DFT results

orthorhombic GeS (space group Pnma), 2D sheet, thickness of 2 layers / DFT-LDA / energy of cleavage 0.55 J m⁻²
NaLi3Au4Br8 (space group R-3m) / PET-OMat-S (machine-learned potential) / Θ<sub>D</sub> (elastic) 105.6 K
TiCr2Mn (space group F-43m), neutral Ti vacancy, 32-atom cell / GGA-PBEsol / electronic density of states near the Fermi level (within about 0.4 eV) 0.897 states/eV per atom / spin polarization P close to the Fermi level -0.47 % / largest local spin magnetic moment μ<sub>spin</sub> 0.300 Bohr magnetons
tetragonal Cu2 Hf2 Pd1 (space group P4/mbm) / vdW-DF / electronic density of states near the Fermi level (within about 0.2 eV) 0.799 states/eV per atom
monoclinic Ag1 Au3 Cu2 Sn2 (space group Pm) / optB88-vdW / electronic density of states near the Fermi level (within about 0.4 eV) 0.320 states/eV per atom
Cd2HgZnS4 (space group P1), neutral Zn vacancy, 32-atom cell, from the pure elements / r2SCAN meta-GGA / formation energy E<sub>f</sub> 4.43 eV
rhombohedral Te3 Ti2 (space group R-3), neutral titanium vacancy (8-fold site), 30-atom supercell, Te-rich conditions / MS0 (remark: doubtful: it includes the strain energy of another functional's geometry) / formation energy E<sub>f</sub> -0.86 eV
Sn2Ge3Si3 (space group Amm2) / r2SCANh / theoretical largest gap near E<sub>F</sub> 0.447 eV / theoretical electronic gap between occupied and empty levels 0.447 eV
tetragonal Al2 Ca1 Te4 (space group P4/nbm), (100) surface, 8.0 Å slab / GAM / surface energy σ 0.09 J m⁻²
monoclinic Hf1 Nb2 S8 Ta1 (space group C2/m) / r2SCAN+D3(BJ) / average volume per atom 20.0 Å³ per atom
rhombohedral Ag1 F2 Na1 (space group R-3m), (100) surface, 13.6 Å slab / HSE06 hybrid DFT / ionization potential 6.83 eV
triclinic C2 Hf5 N4 Ti3 (space group P1) / PET-OMAD-S (machine-learned potential) / aggregate shear-wave velocity V<sub>S</sub> 3.387 km/s / Θ<sub>D</sub> (elastic) 483.9 K